{"compound": "cubic Ag2MoO4 (silver molybdate)", "space_group": "Fd-3m", "observed": "formation enthalpy -840.6 kJ/mol, or -1.245 eV/atom (298.15 K)", "method": "r2SCAN", "formation enthalpy [eV/atom]": -1.3}
{"compound": "tetragonal Fe2CoSi", "space_group": "P4/nmm", "method": "r2SCAN", "formation enthalpy [eV/atom]": -0.3}
{"compound": "monoclinic CsAgCoF6", "space_group": "C2/c", "method": "r2SCANh", "maximum local magnetic moment [Bohr magnetons]": 3.10, "magnetization [T]": 0.00, "energetic preference for ferromagnetism over the lowest-lying alternative ordering [meV per magnetic atom]": -29}
{"compound": "Rb2Zn3Ga3As6", "space_group": "R32", "method": "r2SCAN+rVV10", "mass density [g/cm3]": 4.99, "E_hull (compound itself excluded from the hull) [meV/atom]": 27, "atomization energy per atom [eV/atom]": 2.88, "density of states at the Fermi level [per eV per atom]": 0.26}